LiBaBO₃ (space group P2₁/c) was studied in DFT (r2SCAN), where its shear modulus of elasticity equals 35 GPa and its E equals 91 GPa. MnAl2Si (space group P42nm) was studied in DFT (r2SCAN), where its shear modulus of elasticity equals 53 GPa and its E equals 139 GPa. Within DFT (r2SCAN), LiGa₂AsSe₂ (space group I-4m2) is found to have a shear modulus of elasticity of 26 GPa and an E of 65 GPa. Within DFT (r2SCAN), V₈O (space group I4/mmm) is found to have a shear modulus of elasticity of 84 GPa and an E of 222 GPa. NaBeAs (space group P6₃/mmc) was studied in r²SCAN+rVV10, where its shear modulus of elasticity equals 39 GPa and its E equals 92 GPa. In experiments on ZrO2 (monoclinic, P21/c), the shear modulus is 96.3 GPa (polycrystal, 298 K). In experiments on ZrO2 (phase not stated), the Young's modulus is 200 GPa. Within DFT (r2SCAN), ZrO₂ (space group P2₁/m) is found to have a shear modulus of elasticity of 74 GPa and an E of 193 GPa. Sb2Te2S (space group R-3m) was studied in r²SCAN+rVV10, where its shear modulus of elasticity equals 20 GPa and its E equals 49 GPa. Within r²SCAN+rVV10, Bi₂Sn₄Se₇ (space group C2/m) is found to have a shear modulus of elasticity of 20 GPa and an E of 51 GPa. Within DFT (r2SCAN), LuCuAsO (space group P4/nmm) is found to have a shear modulus of elasticity of 35 GPa and an E of 92 GPa. Y₄ZrSi₃ (space group P-31m) was studied in DFT (r2SCAN), where its shear modulus of elasticity equals 56 GPa and its E equals 137 GPa. TiGeO₄ (space group I4₁md) was studied in DFT (r2SCAN), where its shear modulus of elasticity equals 128 GPa and its E equals 326 GPa. ErNbN2 (space group P63/mmc) was studied in r²SCAN+rVV10, where its shear modulus of elasticity equals 182 GPa and its E equals 444 GPa. InSb3S6 (space group P21/m) was studied in r²SCAN+rVV10, where its shear modulus of elasticity equals 19 GPa and its E equals 46 GPa. Within DFT (r2SCAN), Sr₂LaN₂ (space group R-3m) is found to have a shear modulus of elasticity of 14 GPa and an E of 37 GPa. Cu₂InS₃ (space group Cc) was studied in r²SCAN+rVV10, where its shear modulus of elasticity equals 24 GPa and its E equals 66 GPa. Within DFT (r2SCAN), HfZrCN (space group R3m) is found to have a shear modulus of elasticity of 189 GPa and an E of 455 GPa. Zr₃AsTe₃ (space group P2₁/m) was studied in r²SCAN+rVV10, where its shear modulus of elasticity equals 40 GPa and its E equals 99 GPa. Er2Ir3Si (space group R-3m) was studied in DFT (r2SCAN), where its shear modulus of elasticity equals 81 GPa and its E equals 213 GPa. Sr₃V₂O₈ (space group R-3m) was studied in r²SCAN+rVV10, where its shear modulus of elasticity equals 42 GPa and its E equals 110 GPa. Pd3Ge2 (space group Cmcm) was studied in r²SCAN+rVV10, where its shear modulus of elasticity equals 50 GPa and its E equals 136 GPa. Within r²SCAN+rVV10, LaBiSb (space group P4/nmm) is found to have a shear modulus of elasticity of 19 GPa and an E of 51 GPa. Within DFT (r2SCAN), Cu₂AlSe₃ (space group Cc) is found to have a shear modulus of elasticity of 24 GPa and an E of 64 GPa. Within DFT (r2SCAN), TbMnSi (space group P4/nmm) is found to have a shear modulus of elasticity of 64 GPa and an E of 153 GPa. Within DFT (r2SCAN), CuZr4S8 (space group P3m1) is found to have a shear modulus of elasticity of 29 GPa and an E of 71 GPa. In the lab, Sn (I41/amd) shows a shear modulus of 18.4 GPa (β, 293 K) and a Young's modulus of 49.9 GPa (cast). beta-Sn (space group I41/amd) was studied in DFT (r2SCAN), where its shear modulus of elasticity equals 25 GPa and its E equals 66 GPa. Within DFT (r2SCAN), Y₃RuO₇ (space group C222₁) is found to have a shear modulus of elasticity of 83 GPa and an E of 211 GPa. YTh₃ (space group C2/m) was studied in DFT (r2SCAN), where its shear modulus of elasticity equals 31 GPa and its E equals 77 GPa. Within DFT (r2SCAN), TiMo₃ (space group Immm) is found to have a shear modulus of elasticity of 86 GPa and an E of 230 GPa. Within r²SCAN+rVV10, KAlTe₂ (space group I4/mcm) is found to have a shear modulus of elasticity of 16 GPa and an E of 39.2 GPa. Cu₃TaTe₂S₂ (space group Cmm2) was studied in r²SCAN+rVV10, where its shear modulus of elasticity equals 27 GPa and its E equals 67 GPa. Y₈As₃S₄ (space group C2/m) was studied in DFT (r2SCAN), where its shear modulus of elasticity equals 54 GPa and its E equals 133 GPa. Within DFT (r2SCAN), Ta₃Ir₄Al (space group P4/mmm) is found to have a shear modulus of elasticity of 127 GPa and an E of 332 GPa.